| Formula | Symmetry | Theory | Remark | Result |
|---|---|---|---|---|
| Na3Er4MgPd24O32 | Imm2 | DFT-r2SCAN | 4f moments left out | net magnetization 0.00 μB per atom |
| thallium bismuth sulfide | P63/mmc | HSE06 with spin-orbit coupling | - | HSE06 direct–fundamental gap difference including SOC 0.00 eV; Eg(HSE06) − Eg(HSE06+SOC) 0.56 eV |
| Ag4MoO5 | I-4 | r2SCAN+U | - | ΔEf -0.89 eV per atom |
| Ba6Ti3Te2O18 | R-3m | DFT-r2SCAN | - | shear modulus G 80 GPa; Young's modulus E 201 GPa |